Simulation summary

Compound	Symmetry	Case	Theory	Remark	Result
Mo3Si	Pm-3n	one F atom captured by the Si monovacancy, F next to 5 Mo, including the vacancy's formation, F taken from F2 gas, removed Si referred to the pure element	RPBE on rescaled r²SCAN geometries	not checked against measurements	solution energy E_sol excluding zero-point energy 2.83 eV; ΔE_sol (with r2SCAN ZPE correction) 2.85 eV
additional rhodium atom in the amorphous Ru46W28N26 matrix	-	relaxed from the largest voids, mean over sites	RPBE on r²SCAN geometries	not checked against measurements; a learned potential made the glass; the glass settled further at some sites	formation energy in the Rh-rich limit (bulk Rh reference) 0.61 eV
additional scandium atom in the amorphous Si3N4 matrix	-	charge 0, mean over cells' lowest sites	HSE06 on r²SCAN geometries	not checked against measurements; a learned potential made the glass; the guest binds to a flaw of the glass in some cells; charge or spin leaves the guest in some cells; the glass settled further in some cells	solution energy (atomic Sc reference) -4.96 eV
additional copper atom in the amorphous LaAlO3 matrix	-	charge 0, mean over cells' lowest sites	HSE06 on r²SCAN geometries	not checked against measurements; a learned potential made the glass; charge or spin leaves the guest in some cells	solution energy (atomic Cu reference) -0.53 eV
RuAl	Pm-3m	Pd on Al's site, rich limits set by the pure elements or spontaneous vacancies, ignoring other compounds	RPBE on r²SCAN geometries	not checked against measurements	Pd impurity formation energy in the Ru-rich limit, referenced to bulk Pd 0.91 eV; Pd impurity formation energy in the Al-rich limit, referenced to bulk Pd 2.18 eV
RuTi	Pm-3m	W_Ru	RPBE on r²SCAN geometries	not checked against measurements	W impurity formation energy, referenced to bulk W and bulk Ru 1.37 eV
Rh	Fm-3m	Ru_Rh	DFT-r2SCAN	not checked against measurements	Ru defect formation energy (reference: elemental bulk Ru) 0.04 eV
SiO2 (amorphous, ordinary density, from bond switching)	-	one H2O molecule, at one cell's lowest site, centred 2.62 Å from the nearest atom of the undisturbed glass, closest contact H to O 2.00 Å	r²SCAN on r²SCAN+rVV10 geometries	not checked against measurements; the glass is a bond-switching model	dissolution energy (referenced to the free gas, negative if favorable) -0.35 eV
Fe	Im-3m	interstitial H, ferromagnetic, most stable site, H next to 4 Fe, H taken from H2 gas	r²SCAN on rescaled RPBE geometries	this functional tends to overestimate metals' moments	solution energy E_sol excluding zero-point energy 0.06 eV; dissolution energy with RPBE zero-point correction 0.15 eV
Au	Fm-3m	O bound to a monovacancy, O next to 3 Au, including the vacancy's formation, O taken from O2 gas	RPBE on rescaled r²SCAN geometries	not checked against measurements	solution energy E_sol excluding zero-point energy 1.42 eV; ΔE_sol (with r2SCAN ZPE correction) 1.42 eV
Al2SiO5 with an amorphous structure	-	one Ar atom, at one cell's lowest site, centred 2.46 Å from the nearest atom of the undisturbed glass, closest contact Ar to O 2.73 Å	r²SCAN on r²SCAN+rVV10 geometries	not checked against measurements; a learned potential made the glass	dissolution energy (referenced to the free gas, negative if favorable) 0.54 eV
W	Im-3m	S bound to a monovacancy, S next to 9 W, including the vacancy's formation, S taken from S2 gas	DFT-r2SCAN	not checked against measurements	solution energy E_sol excluding zero-point energy 2.06 eV; heat of solution with zero-point correction 2.07 eV